DFT results

When monoclinic ZrNiZn11 (C2/m) is calculated with r2SCAN meta-GGA, the ε″ (interband, 3 eV) is 25 and the ε″ (interband, 5 eV) is 7.8.

We ran r2SCAN meta-GGA on rhombohedral La3Ni8Cu (R3m) and found that its ε″ (interband, 0.5 eV) is 61, its ε″ (interband, 0.75 eV) is 51, its ε″ (interband, 1 eV) is 50, its ε″ (interband, 1.25 eV) is 45, its ε″ (interband, 1.5 eV) is 34 and its ε″ (interband, 2 eV) is 23.